Calculations on Al2GaZn8 in C2/m, No. 12 with r²SCAN yield a Bader partial charge averaged over Zn sites of -0.13 e, a Bader partial charge averaged over Ga sites of -0.13 e and a Bader partial charge averaged over Al sites of 0.60 e.

Calculations on UPoO in P4/nmm, No. 129 with r²SCAN+rVV10 yield a saturation magnetisation μ_0M_s of 0.33 T and a spin polarization at E_F of 65 %.

With r²SCAN, we obtain for Zr3SiO8 in I-42m, No. 121 an electron effective mass m* of 2.00 m₀.

Calculations on Al6Ga2Co in P-62m, No. 189 with r²SCAN yield a cell volume per atom of 16 Å3/atom.

Calculations on Fe4Pd15Sb in P4/mmm with r²SCAN yield a Bader partial charge averaged over Fe sites of 0.85 e, a Bader partial charge averaged over Pd sites of -0.27 e and a Bader partial charge averaged over Sb sites of 0.65 e.

With r²SCAN, we obtain for Ni2ZrHfGe4 in P4mm, No. 99 a computed band-gap energy of 0.0 eV.

With r²SCAN, we obtain for Pt3TaCa2Si4 in P-4m2, No. 115 a reflectance (λ = 450 nm) of 48 %, a reflectance (λ = 550 nm) of 56 %, a reflectance (λ = 633 nm) of 54 % and a reflectance (λ = 650 nm) of 56 %.

With r²SCAN shifted to the HSE06 gap, we obtain for Mg6Sb2PN in Fm-3m, No. 225 a 589 nm absorption coefficient due to k-conserving transitions of 8.4 per μm and a photovoltaic efficiency limit of a 0.5 μm film from direct optical transitions of 32.2 %.

With r²SCAN, we obtain for SnNiAgS4 in Imma, No. 74 a slope of ln(magnetic moment) vs. ln(volume) of 0.74 and a B of 79.0 GPa.

Calculations on Ac2PrCs3O6 in C2/m, No. 12 with r²SCAN yield an effective mass of holes at 19° to the a-axis of 1.4 m₀, a hole effective mass along the b axis of 1.8 m₀ and an effective mass of holes at 19° to the ab-plane normal of 2.0 m₀.

With r²SCAN with spin–orbit coupling, we obtain for VTlK2O4 in Pmmn, No. 59 a VB spin splitting of 0.00 meV, a linear spin-splitting coefficient for holes of 0.00 eV Å, a SOC-induced conduction-band spin splitting of 0.00 meV and a conduction band spin splitting parameter α_c of 0.00 eV Å.

Calculations on C11H9F2NO3 in P21, No. 4 with r²SCAN+rVV10 yield an elastic constant C44 of 9.7 GPa, an elastic constant C55 of 6.2 GPa, an elastic constant C66 of 6.3 GPa, an elastic constant C15 of -4.4 GPa, an elastic constant C25 of 0.8 GPa and an elastic constant C35 of -2.3 GPa.

Calculations on AlPdNi in P4/nmm, No. 129 with r²SCAN yield a reflectance (λ = 450 nm) of 49 %, a reflectance (λ = 550 nm) of 50 %, a reflectance (λ = 633 nm) of 54 % and a reflectance (λ = 650 nm) of 54 %.

Calculations on AlMo2 in P-3m1, No. 164 with r²SCAN yield a V_zz(Mo) of 1.23 ×10²¹ V/m², a (V_xx − V_yy)/V_zz at the Mo site of 0.00, a Mo quadrupolar coupling constant C_Q (absolute value) of 0.656 MHz, a highest NQR transition frequency for Mo of 0.197 MHz, a V_zz(Al) of 1.37 ×10²¹ V/m² and a (V_xx − V_yy)/V_zz at the Al site of 0.00.

With r²SCAN, we obtain for Ga3PdLi3O8 in R-3m, No. 166 a Bader partial charge averaged over Li sites of 0.91 e, a Bader partial charge averaged over Pd sites of 1.41 e, a Bader partial charge averaged over Ga sites of 1.96 e and a Bader partial charge averaged over O sites of -1.25 e.

Calculations on PuRbGeSe3 in P21/m, No. 11 with r²SCAN+rVV10 yield a convex hull distance ΔE_hull of 47 meV per atom, an atomization energy per atom of 4.05 eV per atom, a density of 5.58 g/cm^3 and a spin-orbit-corrected formation energy per atom of -1.254 eV per atom.

Calculations on C14H32Gd2O28 in P-1, No. 2 with r²SCAN+rVV10 yield a cell volume per atom of 9 Å3/atom.

Calculations on SnRh4Ca2Sb3 in P-4m2, No. 115 with r²SCAN (remark: metallic, and in good metals electrons carry most of the heat) yield a bulk-to-shear modulus ratio of 3.55, a compressional wave velocity of 4.44 km s⁻¹, a shear wave velocity of 2.01 km s⁻¹, a mean sound speed of 2.26 km s⁻¹, a θ_D of 244 K and a theoretical minimum κ_L of 0.62 W/m-K.

Calculations on SnCrSbO6 in P42nm, No. 102 with r²SCAN+U yield a number of 5s electrons per antimony atom in filled states of 0.7, an antimony 5s band centre (filled states only, valence band top at zero) of -8.84 eV, a number of 5p electrons per antimony atom in filled states of 1.1, an antimony 5p band centre (filled states only, valence band top at zero) of -5.41 eV, a number of 2p electrons per oxygen atom in filled states of 5.0 and an oxygen 2p band centre (filled states only, valence band top at zero) of -3.30 eV.

Calculations on TbN in Fm-3m with HSE (remark: 4f levels left out) yield a computed min. direct gap of 1.16 eV.

With r²SCAN, we obtain for Fr3TeF8 in I-42m, No. 121 a convex hull distance ΔE_hull of 14 meV per atom, a density of 6.24 g/cm^3 and a spin-orbit-corrected formation energy per atom of -2.516 eV per atom.

Calculations on U5Rb4O16Cl2 in P21/c, No. 14 with r²SCAN shifted to the HSE06 gap with spin–orbit coupling yield a photon energy hν at the 1 per micron onset of direct absorption of 3.63 eV, a computed blueshift of the absorption onset from the bandgap of 0.50 eV, a photon energy hν at the 10 per micron onset of direct absorption of 4.05 eV, a 589 nm absorption coefficient due to k-conserving transitions of 0.00 per μm and a photovoltaic efficiency limit of a 0.5 μm film from direct optical transitions of 1.2 %.

With r²SCAN, we obtain for filled skutterudite Fe4NdP12 a real part of the dielectric constant at a wavelength of 633 nm of 24 and an ε″(633 nm) of 14.

With r²SCAN, we obtain for CaCoN3 in C2/m (remark: With all its spins parallel, the crystal lies 86 meV per spin above this order in r2SCAN, which is far less than in the model. So its spins don't follow the model, and none of these values can be relied on) an average spin moment per Co atom including induced moments of 0.77 μ_B.

Calculations on FeNiIr2 in I4/mmm with r²SCAN yield a CIELAB lightness L* of 88, an a* value of -1, a CIE 1976 b* coordinate of 1 and a metric chroma C*_ab of 1.

Calculations on MgYbSi in Pnma, No. 62 with HSE yield a computed band-gap energy of 0.0 eV.

With r²SCAN+rVV10, we obtain for C22H34Co2N2O20 in P-1, No. 2 a modulus of rigidity of 12.3 GPa, a Young modulus of 32.4 GPa, a Poisson's ratio of 0.32, a density of 1.84 g/cm^3, a B of 21.4 GPa and a universal anisotropy of 4.2.

With HSE, we obtain for CrLi4SbO6 in C2, No. 5 a maximum absolute local magnetic moment on Cr (atomic-sphere integration) of 2.46 μ_B.

Calculations on Sn3Hf5Se in P63/mcm, No. 193 with r²SCAN yield a total DOS at the Fermi energy calculated with SOC of 0.33 per eV per atom.

With r²SCAN, we obtain for NbTaTi2C4 in P2/m, No. 10 a (ρλ)_max (worst transport axis) of 10.2 ×10⁻¹⁶ Ω m².

With r²SCAN, we obtain for MgGaAl2 in P4/mmm a mean Mg Bader volume of 5.9 Å³, a mean Ga Bader volume of 24.1 Å³ and a mean Al Bader volume of 19.4 Å³.

With r²SCAN, we obtain for Ni2HfSi2 in I4/mmm, No. 139 an unscreened Drude plasma energy of 5.49 eV, a lowest bare plasma energy over all polarisations of 4.78 eV, a lowest plasmon energy ħω_pl of 18.83 eV, a solar energy absorption of an opaque layer of 45 %, a luminous transmittance of a 10 nm thick film of 32 % and a spectral width of the hyperbolic regime of 0.00 eV.